First-principles data

Crystal & Symmetry & Functional & Result \\
\hline
As$_{2}$Ga$_{2}$Sc$_{5}$ & Cmce & DFT (r2SCAN) & average Bader charge of Sc 1.52 e; average Bader charge of Ga -1.89 e; average Bader charge of As -1.90 e \\
Zr5Se8 & Cm & r2SCAN+rVV10 & average Bader charge of Zr 1.81 e; average Bader charge of Se -1.13 e \\
Ag$_{6}$BaSe$_{4}$ & P$\bar{6}$m2 & DFT (r2SCAN) & average Bader charge of Ag 0.30 e; average Bader charge of Ba 1.40 e; average Bader charge of Se -0.80 e \\
NaInGeTe4 & I-4 & r2SCAN+rVV10 & average Bader charge of Na 0.84 e; average Bader charge of In 0.79 e; average Bader charge of Ge 0.45 e; average Bader charge of Te -0.52 e \\